GeTe2 (Pa-3), on the lattice of PbTe2 | DFT (PBEsol) | Hill-averaged shear modulus GH 10.62 GPa | VRH Young's modulus 24.93 GPa | elastic constant C11 31.05 GPa | elastic constant C12 3.60 GPa | elastic constant C44 8.93 GPa | polycrystalline Poisson's ratio ν (Hill average) 0.174
Co6RhNi (Pmm2) | DFT (LDA) | magnetic moment per atom 1.3 μ_B/atom
UAuP2 (I4/mmm) | OFR2 (remark: doubtful: it includes the strain energy of another functional's geometry) | E_form -0.5 eV atom⁻¹
W-Ni-Al compound WNi₄Al₃ (I4/mmm), uniaxial strain ε = +2% along [001] | DFT (PBEsol) | electronic density of states near the Fermi level (within about 0.2 eV) 0.565 states/eV per atom | E_strain 1.833 meV atom⁻¹ | uniaxial stress (+ tensile, − compressive) 2.159 GPa